Calculated properties

Q: What does N12 give for the neutral As vacancy (site 3 of 4) in In7P2As4Sb [P1] (simulation box of 42 atoms)?
A: The computed HOMO-LUMO gap is 0.000 eV.